We ran r²SCAN on orthorhombic Ag3Au8Zn2 intermetallic in No. 65 and found that its mean Bader basin volume (Ag) is 17.4 Å³, its mean Bader basin volume (Au) is 20.8 Å³ and its mean Bader basin volume (Zn) is 11.6 Å³.
We ran r²SCAN on Co2Pt in I41/amd and found that its mean Bader basin volume (Co) is 10.3 Å³ and its mean Bader basin volume (Pt) is 17.0 Å³.
When Hf3Zr3GaBi2 in P-62m is calculated with r²SCAN, the mean Bader basin volume (Hf) is 20.6 Å³, the mean Bader basin volume (Zr) is 17.7 Å³, the mean Bader basin volume (Ga) is 22.3 Å³ and the mean Bader basin volume (Bi) is 32.5 Å³.
We ran r²SCAN+rVV10 on monoclinic lithium thallium zinc bromide LiTlZnBr4 in No. 11 and found that its mean Bader basin volume (Li) is 4.1 Å³, its mean Bader basin volume (Tl) is 31.8 Å³, its mean Bader basin volume (Zn) is 13.2 Å³ and its mean Bader basin volume (Br) is 37.6 Å³.